DFT results

crystal  space group  system  functional  remark  result
hexagonal boron nitride  -  nitrogen monovacancy (V_N), at the measured lattice, charge 0, spin 1/2, about Cs symmetry, nucleus: N with 3 B at 1.44 to 1.45 Å, 3.94 Å from the atom with the most spin, mean of 2 alike  PBEsol on HSE06 geometries  -  isotropic ¹⁴N hfcc 0.75 MHz; ¹⁴N anisotropic hyperfine constant b (A∥ = a + 2b) 0.25 MHz; e²Qq/h (¹⁴N) 0.15 MHz; atomic spin population (Voronoi partitioning) 0.005 electrons
h-BN-like ZnO with 33.3% Mg substitution on the cation sublattice, layers constrained to be planar  -  clamped to the wurtzite phase's (0001) plane at +1% biaxial strain, one quasi-random Zn32Mg16O48 cell  DFT (LDA)  not checked against measurements  film energy relative to the wurtzite-type film 155.9 meV per formula unit
thermal ALD of Ni₂Si on the Ni-terminated (100) face of δ-Ni₂Si (b axis shortest, c axis longest) with NiCl₂ in the first half-cycle and SiH₂Cl₂ in the second  -  doses: 10 Pa for 2 s then 100 Pa for 10 s, with 5 s purges  a mean-field microkinetic model on r²SCAN+rVV10//rev-vdW-DF2 (worse than guessing on published processes)  this model missed its lab check; growth from the precursor alone may be false; some by-products' volatility is assumed; saturation is unsure, as dense layers rebuild the surface; unlimited, CVD-like growth from an endless supply of gas, off the film's composition, with solid NiCl2 favoured; the amount may depend on the film's assumed reach  net GPC (Ni, 200 °C) 30 atoms/nm²; net GPC (Si, 200 °C) 61 atoms/nm²; net GPC (Ni, 300 °C) 49 atoms/nm²; net GPC (Si, 300 °C) 98 atoms/nm²
isolated system of one neutral helium atom and one neutral cobalt atom  -  lowest electronic state found, positive if the Co end is positive  scalar-relativistic r²SCAN  -  dipole moment at a separation of 1.2 Å -0.56 D; dipole moment at a separation of 1.3 Å -1.06 D; dipole moment at a separation of 1.4 Å -2.26 D; dipole moment at a separation of 1.5 Å -2.11 D; dipole moment at a separation of 1.6 Å -1.94 D; dipole moment at a separation of 1.8 Å -1.61 D
bare RuAl(110)  -  Si atom (bonded to H and 3 N) of intact adsorbed SiH(NMe2)3, coverage 1.00 per nm²  r²SCAN ΔSCF on r²SCAN+rVV10 geometries  its lab check passed, but had no case like this; at best metastable, as a reacted form is lower; the hole is probably overscreened in this small cell  Si 2p3/2 binding energy (referenced to the Fermi level, calibrated to one measured line) 101.93 eV
clean Ru(0001)  -  surface Ru atom (bonded to 9 Ru, and to O of the adsorbate; level with the adsorbate-free surface's top heavy atom; one of 2 alike) beside intact adsorbed acetone, coverage 0.99 per nm²  PBEsol ΔSCF on r²SCAN+rVV10 geometries  -  Ru 3d5/2 binding energy (referenced to the Fermi level, calibrated to one measured line) 279.75 eV; Ru 3d5/2 chemical shift referenced to the substrate's own Ru 3d5/2 line -0.24 eV
gaseous WO3  -  name: tungsten trioxide  PBE0-D3(BJ)//ωB97X-D3(BJ)  not checked against measurements  ionization energy without geometry relaxation 11.25 eV; adiabatic IE 10.94 eV; EA_vert 3.29 eV; electron affinity E(optimized neutral) − E(optimized anion) 3.45 eV; vertical electron detachment energy of the anion 3.92 eV
anatase TiO₂(101) fluorinated to 10.3 F per nm²  -  reaction Ti* + 4 F* + 4 Hhfac(g) → Ti vacancy + Ti(hfac)4(g) + 4 HF(g) at a top Ti atom (originally bonded to 4 O and 2 F), 1.16 nm² cell  ωB97M-V//r²SCAN+rVV10  r2SCAN+rVV10 missed its lab check on which materials etch  overall reaction energy, normalised to the number of atoms removed 4.35 eV
hexagonal gallium nitride  -  complex of hydrogen at an interstitial site and a nitrogen monovacancy (Hᵢ–V_N), net spin 1 μB at charge +1 and 0 μB at charge 0  DFT-r2SCAN  one charge is never the lowest (negative U)  mass-weighted displacement ΔQ between charge states +1 and 0 3.21 amu^½ Å; largest atom displacement on changing charge state, +1/0 0.44 Å
clean W(110)  -  reaction MoOCl4 → MoOCl3* + Cl* at a full inhibitor layer of (dimethylamino)trimethylsilane (bound by SiMe3(NMe2) → SiC5H14N* + ½ H2; 2.0 per nm²), 1.48 nm² cell, gas at 10 Pa  transition-state theory on r²SCAN+rVV10  not checked against measurements; other bonds change too; the inhibitors move aside, over an unknown barrier; with estimated vibrations  log10 kr (reverse reaction, kr in s⁻¹) at 400 °C 7.7
clean Mo(110)  -  reaction MoO2Cl2 → MoO2Cl* + Cl* at a full inhibitor layer of acetic acid (bound by AcOH → C2H3O* + O* + ½ H2; 3.9 per nm²), less one molecule per cell,, 1.54 nm² cell  rev-vdW-DF2//r²SCAN+rVV10  not checked against measurements  transition-state energy relative to the separated reactants -1.82 eV; Ea from the adsorbed state 0.43 eV; energy of the adsorbed products relative to the separated reactants -2.83 eV
ReF₄⁻ formation by electron attachment to gas-phase ReOF₄ with loss of a neutral oxygen atom  -  -  ωB97M-V//ωB97X-D3(BJ)  not checked against measurements; far from the other functionals; a ground state's spin is unsure  thermochemical reaction threshold ΔE(0 K) 2.91 eV
surface step AlH(N(CH₃)₂)* → AlH* + N(CH₃)₂* on the Al/Co-terminated CoAl(110) surface  -  -  harmonic transition-state theory on RPBE//rev-vdW-DF2  -  log10 of the rate constant of the forward reaction in s⁻¹ at 200 °C -6.8; log10 of the rate constant of the forward reaction in s⁻¹ at 300 °C -3.7; log10 of the rate constant of the forward reaction in s⁻¹ at 400 °C -1.5; log10 of the reverse rate constant in s⁻¹ at 300 °C, per site at unit coverages 8.7
2H-MoSe2  P63/mmc  Y on Mo's site  DFT-HSE06  the carriers may be the host's own; not checked against measurements  zero-phonon line (ZPL) for electron capture at q = 0 1.12 eV; reorganization energy for electron capture by the q = 0 defect 0.03 eV; luminescence band maximum for radiative capture of an electron by the defect with charge 0 1.09 eV; free-to-bound emission linewidth at 300 K (electron capture in charge state 0) 0.09 eV
Bi_5 on clean monoclinic HfO₂(1̄11)  -  unreacted with the surface  r²SCAN+rVV10  this method missed its lab check  energy of the heaped or upright form less the flat-lying form -0.39 eV
an adlayer of Cp on Si-terminated HfSi(210) (axes b < c < a)  -  2.14 nm² cell  rev-vdW-DF2  at best metastable in rev-vdW-DF2; a forced packing, past saturation; lies above a mixture of thinner and denser layers in rev-vdW-DF2  work function at an adsorbate density of 4.2 nm⁻² 4.33 eV; mean Bader partial charge summed over each adsorbate, at 4.2 adsorbates per square nanometer -0.55 e
amorphous Si₃N₄ film surface with NH₂ and NH site densities of 4.3 and 4.3 nm⁻², respectively  -  RuO4 adsorbed on a full inhibitor layer of butyltrihydroxysilane (bound by Si(nBu)(OH)3 + NH2* → SiC4H11O3* + NH3; 3.4 per nm²), 1.16 nm² cell  HSE06-D3(BJ)//r²SCAN+rVV10  not checked against measurements; one patch of a glass that a learned potential made; the slab has a lower form  molecular adsorption energy (negative if bound) -0.41 eV
zinc-blende SiGe  F-43m  B migration by the interstitial mechanism, an ordered alloy, path: the lowest for long-range travel, charge +1  DFT-PBEsol  not checked against measurements  Em 0.47 eV
polar orthorhombic (Pca21) Hf0.5Zr0.5O2 with Cd on 9.38% of the cation sites and compensating vacancies on 4.69% of the O sites  -  stress-free, one quasi-random Zr15Hf14Cd3O61 cell  DFT-PBEsol  not checked against measurements; the polar phase is strongly distorted; a more distorted form of the stress-free polar phase is lower  mean optical dielectric constant 5.23
tetrapalladium sulfide  P4̄2₁c  r2SCAN structure  r²SCAN + SOC  -  areal ballistic conductance for transport normal to the (001) plane 0.237 ×10¹⁵ S/m²; areal ballistic conductance for transport normal to the (100) plane 0.356 ×10¹⁵ S/m²; areal ballistic conductance for transport normal to the (110) plane 0.382 ×10¹⁵ S/m²; areal ballistic conductance for transport normal to the (101) plane 0.330 ×10¹⁵ S/m²; areal ballistic conductance for transport normal to the (111) plane 0.355 ×10¹⁵ S/m²
MoOCl₄ adsorbate on a tetragonal MoSi₂(112) slab with Si termination and a pre-existing O adlayer of 12.1 atoms nm⁻²  -  1.24 nm² cell  RPBE//rev-vdW-DF2  the same calculation in rev-vdW-DF2 missed its lab check on clean surfaces; the surface itself rearranges; an adsorbed state may be short-lived; it may split as it lands; the layer has a lower arrangement that the search missed; may include a further rebuilding of the surface  E_ads (negative if bound) -0.71 eV
second activated complex formed when an aqueous HF₂⁻ ion cleaves the silicon–oxygen bond of the SiO₂ model compound SiF₃-OSi(OH)₂F  -  3 further explicit waters, etchant at 1 mol/L, associative path; at this point: Si-F forms and H transfer  ωB97M-V/SMD//B3LYP-D4  -  Wiberg bond index (WBI) for the Si-O bond to the departing group 0.61; partial charge on the central Si from IAO population analysis 2.02 e; leaving-oxygen IAO charge -1.03 e; WBI of the forming Si–F bond 0.13
Al in place of one Si atom 2.5 Å below the Si-terminated tetragonal WSi2(112) surface  -  -  BEEF-vdW on rescaled rev-vdW-DF2 geometries  the same calculation in rev-vdW-DF2 missed its lab check on pure metals  substitutional energy of Al at the Si site (μ_Al and μ_Si from the pure solids) 0.19 eV; solute segregation energy (zero at the corresponding site 4.4 Å deep, negative where this site is more stable) 0.01 eV
Al₃Hf  I4/mmm  substitutional Al on the Hf sublattice paired with a single Hf vacancy, D022 structure  r²SCAN + transition-state theory with r²SCAN vibrations  this method missed its lab check on diffusion in compounds; its lowest form is 2 × Hf vacancy plus Al interstitial; an unusually large prefactor, for which the harmonic approximation is untested  lg D of the migrating defect in the [001] direction (c axis), D in cm² s⁻¹, 300 °C -40.7
a shorted capacitor of wurtzite Al0.67Sc0.33N (0001) between Al(111) electrodes  -  8 cation planes thick, ordered alloy with zigzag chains of the rarer cation, fcc Al strained to fit the film, abrupt single-domain model, with 1 N removed and 1 O added for each outermost cation at its top interface, polarized away from the top interface, planes counted from the interface that the polarization points away from  r²SCAN+rVV10  not checked against measurements  out-of-plane polar shift between the cation and anion sublattices at cation layer 2 0.53 Å; out-of-plane polar shift between the cation and anion sublattices at cation layer 3 0.53 Å; out-of-plane polar shift between the cation and anion sublattices at cation layer 4 0.52 Å; out-of-plane polar shift between the cation and anion sublattices at cation layer 5 0.52 Å; out-of-plane polar shift between the cation and anion sublattices at cation layer 6 0.51 Å; out-of-plane polar shift between the cation and anion sublattices at cation layer 7 0.51 Å
the aqueous equilibrium [Ta(C2O4)(OH)3(H2O)] ⇌ [Ta(C2O4)(OH)4]⁻ + H⁺  -  ligand, in any protonation state: oxalate  ωB97M-V/C-PCM//B3LYP-D4 with no outer waters and a literature proton hydration energy  the same calculation in ωB97M-V/SMD missed its lab check  acid dissociation exponent at 25 °C -2.2
HI* → H* + I* on I-precovered Rh(111) (6.0 I atoms/nm²)  -  1.01 nm² cell  rev-vdW-DF2  this method missed its lab check on clean surfaces' barriers; any barrier to entering the layer is left out; the saddle is mainly another motion than the bond's breaking  transition-state energy relative to the gas-phase reactant -0.39 eV
MeCHO adsorbed on amorphous SiO2 with 4.1 F per nm²  -  coverage 0.69 per nm², intact  r²SCAN+rVV10  one small patch, and a learned potential made the glass; the surface is metastable, as it has a lower form; at best metastable, as a reacted form is lower in r2SCAN+rVV10  surface deformation energy 0.10 eV; adsorbate deformation energy 0.01 eV; interaction term of the adsorption energy, with adsorbate and surface in their deformed geometries -0.66 eV; adsorption energy contribution from nonlocal vdW correlation -0.33 eV
substrate-free ZrO₂ film 6 cation layers thick, cut parallel to the (001) plane of the tetragonal P42/nmc crystal  -  indexed on a 3.6 × 3.6 × 5.2 Å cell, with 2 HCl taken up on each face per 26 Å² cell  r²SCAN+rVV10  not checked against measurements  average bond length d_avg of Cl at the surface (cation coordination number 1) 2.49 Å; average partial charge (Bader) on surface Cl attached to 1 cation -0.66 e; avg. bond length of surface O (CN = 4) 2.22 Å; average Bader charge of 4-fold coordinated surface O -1.33 e; average M–OH bond length for surface OH coordinated to 2 cations 2.09 Å; mean Bader charge of surface μ_2-OH -0.65 e
silicon-I  -  vacancy on the Si sublattice, charge +2, no free-carrier scattering, 1e20 defects/cm³  r²SCAN + T-matrix and Boltzmann transport  this method missed its lab check on dopants that give free carriers; the change in the bonds probably reaches beyond the atoms calculated; a lower structure may have been missed; this charge state may not be the stable one; rough, as an atom is too loosely held to be harmonic; sensitive to a small gap between the defect's levels  phonon heat conductivity at a temperature of 200 K 67.0 W/m·K; phonon heat conductivity at a temperature of 400 K 42.3 W/m·K; phonon heat conductivity at a temperature of 600 K 31.9 W/m·K
gas-phase reaction SiEt4 + H2S → SiEt3(SH) + C2H6  -  -  ωB97M(2)//PBE0-D3(BJ)  not checked against measurements  ΔrH(298 K) -71.5 kJ/mol
Sb_S in free-standing monolayer 1T-SnS₂  -  -  rev-vdW-DF2  such values missed their lab check  (0/1−) CTL above the VBM 1.03 eV; (0/1−) CTL below the CBM 0.45 eV; Fermi-level position of the 0/-1 charge-state transition, with the vacuum level as zero -5.91 eV